Q: What does HSE06 on r2SCAN geometries give for a Zn atom (bonded to 4 O; 2.74 Å from the defect) at interstitial H (charge -1; as H on metal; nearest metals Zn at 1.6 Å, Zn at 1.9 Å, Zn at 2.7 Å, Ga at 2.9 Å and Zn at 3.3 Å) in amorphous multicomponent oxide with In, Ga and Zn cations in a mole ratio of 1:3:6 (remark: such values missed their lab check; a learned potential made the glass; usually not the lowest form at this charge; includes a lasting rearrangement of the glass)?
A: The ⁶⁷Zn quadrupole coupling constant (C_Q) is 19.3 MHz.

Task: estimate the r2SCAN with HSE06 band edges result for Mg_i in sphalerite (zinc sulfide) (growth conditions chosen to minimise the dopant's formation energy, Mg chemical potential -1.39 eV referenced to the element) (remark: a lower state may be missing; not checked against measurements).
Answer: energy of formation for net charge +2 with the electron chemical potential at the VBM -1.24 eV and defect formation energy at mid-gap 2.14 eV

Task: estimate the r2SCAN result for an excess Ir atom in non-crystalline GeSe (charge state q = +3, electron chemical potential at midgap, average over the cells' most stable sites) (remark: not checked against measurements; a learned potential made the glass).
Answer: solution energy with respect to elemental bulk Ir 0.06 eV and dissolution energy with respect to a free Ir atom -7.04 eV

Q: What does B2GP-PLYP-D3(BJ)//ωB97X-D3(BJ) give for the gas-phase dissociative ionization e⁻ + InCl2(SMe) → InCl2 + SMe⁺ (rearranged) + 2 e⁻ (remark: not checked against measurements)?
A: The 0 K thermochemical limit for the reaction is 10.69 eV.

Q: What does LAK on r2SCAN geometries give for a Zn atom (bonded to 4 O; 2.40 Å from the defect) at interstitial H (charge -1; as a hydroxyl; nearest metals Zn at 2.4 Å, Zn at 2.5 Å, Ga at 2.6 Å, Zn at 2.7 Å and Ga at 3.2 Å) in amorphous Ga-Zn mixed oxide with a molar Ga-to-Zn ratio of 1:2 (remark: such values missed their lab check; a learned potential made the glass; the structure isn't a minimum in HSE06; metals trap two of the electrons, and in HSE06 such forms are almost never as stable as charge +1; includes a lasting rearrangement of the glass)?
A: The ⁶⁷Zn quadrupole coupling constant (C_Q) is 23.4 MHz.

Q: What does ωB97M(2) with measured sublimation enthalpies and rev-vdW-DF2's formation energy of the solid give for the reaction 2 Ni(PF3)4(g) + 27 [Al(CH3)2Cl]2(g) + 57/2 H2(g) → Ni2Al3(s) + 24 Al(CH3)2F(g) + 27 Al(CH3)Cl2(g) + 33 CH4(g) + 8 PH3(g) (remark: the same calculation in ωB97M-V missed its lab check)?
A: The ΔH_rxn(298 K) is 1.98 eV.

Task: estimate the r2SCAN+rVV10 result for the reaction Hf-O + HBr → Hf-Br + H-O of one molecule with one Hf-O bond in Hf2Si2O5N2 in the amorphous state (at one 2.27 Å bond picked as typical, with the attacked Hf bonded to 5 O and 2 N, and the leaving O to 3 Hf at angles of 101° and 106° to the bond, in the product) (remark: a learned potential made the glass; other bonds change too; the molecule falls apart with no barrier; the attacked bond doesn't fully break).
Answer: distance of the departing oxygen atom from the attacked hafnium atom 2.59 Å, internuclear distance r between the attacked hafnium and the bromine of the attacking molecule 2.72 Å, distance d(Br–H) between the molecule's Br and the H being transferred 4.16 Å and O···H distance (leaving atom to transferred atom) 1.00 Å

Task: estimate the DD-r2SCAN result for Se on As's site next to interstitial H in zinc-blende GaAs [F-43m] (in its lowest form at each charge) (remark: the pair may not be bound).
Answer: charge-state transition level (+2/0) referenced to the VBM 0.30 eV, rate of change with pressure of ET − EV for the (+2/0) level -34 meV/GPa and pressure coefficient of EC − ε(+2/0) 147 meV/GPa

Task: estimate the r2SCAN result for F_i diffusion in ruthenium dioxide (RuO2) [P4_2/mnm, no. 136] (at the highest-energy transition state for diffusion along [001], F coordinated by 2 Ru and 6 O) (remark: run without spin, though r2SCAN would give the crystal moments; rough, from a coarse k-mesh).
Answer: trace of the relaxation volume tensor 1.9 Å3

Task: estimate the r2SCAN+rVV10 result for the reaction Al(SCH3)2* + F* + CH3SH(g) → Al(SCH3)3* + HF(g) at a top Al atom (originally bonded to 3 O and 3 F) on fluorinated α-Al2O3 (0001) surface with an F coverage of 15.3 nm⁻² (lateral cell area of 1.37 nm²) (remark: not checked against measurements; a state may be metastable).
Answer: ΔE_rxn for the ligand-uptake step 2.03 eV

Q: What does r2SCAN+rVV10 give for the reaction O-Zr(NEtMe)3* + H2O → O-Zr(NEtMe)2(OH)* + HNEtMe (co-reactant's ligand exchange; following O-H* + Zr(NEtMe)4 → O-Zr(NEtMe)3* + HNEtMe; the grafted Zr is bonded to one O and one OH of the surface) on a-Ta2O5 surface, OH coverage 4.7 nm⁻² (1.27 nm² slab cell) (remark: one patch of a glass that a learned potential made; other bonds change too; the saddle covers only a later part of the step)?
A: The lower bound on ν‡ (imaginary mode, absolute value) is 214 cm^-1.

Task: estimate the r2SCAN+rVV10 result for the reaction Si-Si + HCl → Si-Cl + H-Si of one molecule with one Si-Si bond in a-SiOₓ (x = 1.75, Si40O70 model) (transition state, at a typical 2.38 Å Si–Si bond, attacked Si bonded to 3 O and 1 Si, leaving Si to 3 O and 1 Si at 107°, 108° and 118° to the bond) (remark: the glass is a bond-switching model; other bonds change too).
Answer: ν_imag (rest of the glass frozen) 853 cm^-1, Si–Si distance between the attacked center and the leaving atom 2.75 Å, internuclear distance r between the attacked silicon and the chlorine of the attacking molecule 2.79 Å, distance d(Cl–H) between the molecule's Cl and the H being transferred 1.76 Å and Si···H distance (leaving atom to transferred atom) 1.87 Å

Q: What does LDA give for zinc blende GaN with Ca on 4.17% of the cation sites and Ge on 4.17% of the cation sites (stress-free, one quasi-random Ga44Ca2Ge2N48 cell) (remark: not checked against measurements)?
A: The energy relative to the wurtzite phase is 24.9 meV per formula unit.

Task: estimate the ωB97M-V//ωB97X-D3(BJ) result for the gas-phase dissociation TaCl4(hfac)⁺ → TaCl4⁺ + hfac (hfac: hexafluoroacetylacetonato) (remark: not checked against measurements).
Answer: D(0 K) 1.54 eV

Task: estimate the HSE06 on r2SCAN geometries result for AlN:Si (P63mc, [Si] = 3.0×10²¹ cm⁻³, 6.25% of Al sites) (regular array of uncharged dopant atoms, r2SCAN-optimized cell of the undoped host, site point group 3m, spin-orbit effects omitted) (remark: not checked against measurements).
Answer: theoretical forbidden energy gap of the dopant-free host 5.584 eV

Task: estimate the harmonic transition-state theory on r2SCAN+rVV10//rev-vdW-DF2 result for HF* dissociation into F* and H* on the Si-terminated HfSi (210) slab, axes labelled so that b < c < a (remark: the same calculation in rev-vdW-DF2 missed its lab check on barriers).
Answer: log10 k_fwd (s⁻¹) at 200 °C 13.0, log10 k_fwd (s⁻¹) at 300 °C 13.1, log10 k_fwd (s⁻¹) at 400 °C 13.0, base-10 logarithm of the per-site reverse rate constant in s⁻¹ at 300 °C and unit coverages 0.9 and log10 of the reactive sticking coefficient at 300 °C 0.0

Task: estimate the RPBE//rev-vdW-DF2 result for decomposition of surface-bound SiH3OC(CH3)(CHC(CH3)(O)) to adsorbed acetylacetonate and adsorbed SiH3 on platinum (111) (acac: acetylacetonate) (remark: the path may rise further; it probably has a faster way to split; only an estimate, as no saddle converged; further bonds break past the saddle; the top lies below the separated reactants or products).
Answer: apparent activation barrier, referenced to the gas-phase reactant 0.64 eV

Q: What does ωB97M-V/SMD//B3LYP-D4 with no outer waters give for aqueous [Mo(HPO4)(H2O)5]⁺ (octahedral, quartet, ligand bound by 1 phosphoryl O, protonated at phosphoryl O; ligand, in any protonation state: phosphate)?
A: The HOMO level is -8.766 eV, the energy of the lowest unoccupied molecular orbital (which may be diffuse) is 0.423 eV, the continuum solvation energy is -514.3 kJ/mol and the dipole moment (origin at the center of mass) is 23.37 D.

Task: estimate the r2SCAN+rVV10 result for the reaction Si-C + H2S → Si-SH + H-C of one molecule with one Si-C bond in amorphous Si40C44H60 (SiC:H, [H] = 42 at.%) (attack at Si with 1 H and 3 C nearest neighbors, breaking a typical 1.86 Å bond to C, which has 4 Si neighbors and bond angles of 95°, 104° and 109° with that bond) (remark: the glass is a bond-switching model).
Answer: zero-point contribution to the precursor-state energy (referenced to the gas-phase molecule and pristine glass) 0.11 eV, zero-point energy correction to the transition-state energy relative to the free gas and the empty glass -0.01 eV and ZPE-corrected minus uncorrected reaction energy (both measured from the free gas and the empty glass) 0.14 eV

Task: estimate the LAK on r2SCAN geometries result for a Zn atom (bonded to 4 O; 3.06 Å from the defect) at an O vacancy holding one H (charge -1; as H on metal; the missing O was bonded to 3 In; nearest metals In at 1.7 Å, In at 1.8 Å, In at 2.2 Å, Zn at 3.1 Å and In at 3.2 Å) in InGaZnO4 in the amorphous state (remark: such values missed their lab check; a learned potential made the glass; it may ionize in a larger cell; metals trap two of the electrons, and in HSE06 such forms are almost never as stable as charge +1).
Answer: ⁶⁷Zn quadrupole coupling constant (C_Q) 28.2 MHz

Task: estimate the RPBE on r2SCAN geometries result for Ir_Nb in niobium nitride (NbN) [P-6m2, no. 187] (remark: not checked against measurements).
Answer: defect formation energy of dissolved Ir, chemical potentials fixed by bulk Ir and bulk Nb 4.36 eV

Task: estimate the RPBE result for B_Si in vanadium disilicide (VSi2) [P6_222, no. 180] (remark: not checked against measurements).
Answer: E_f − E_f,min for B sites, Si-rich limit bounded by zero native defect formation energy 1.23 eV

Q: What does r2SCAN+rVV10 give for the ligand transfer F* + TiCl4 → Cl* + TiFCl3, which hands Cl to a top Hf atom (originally bonded to 5 F and 3 O; already with 2 Cl in place of as many F; already 2.8 Å from its original site) on m-HfO2(-111) fluorinated to 18.3 F per nm² (lateral cell area of 1.31 nm²) (remark: a ligand has nearly transferred in the adsorbed state; the starting surface has a lower form; the surface is metastable, as it has a lower form)?
A: The ΔE_ZPE for the barrier measured from the adsorbed state is -0.01 eV and the ΔZPE of adsorption before reaction is 0.03 eV.

Task: estimate the r2SCAN+rVV10 result for a free-standing (112) slab of tetragonal (P42/nmc) Hf0.5Zr0.5O2 with 8 cation layers (cations ordered in alternating Hf and Zr planes, 3 HCl added to each face of the 37 Å² surface cell, Miller indices for a 3.6 × 3.6 × 5.2 Å cell) (remark: not checked against measurements; it may have no barrier to the lower form; sensitive to the arrangement of H; only metastable; the k-mesh can miss a band edge).
Answer: electron affinity (EA) from the bulk conduction band minimum, higher-vacuum-level face 4.21 eV and electron affinity from the bulk CBM at the surface with the lower vacuum level 4.06 eV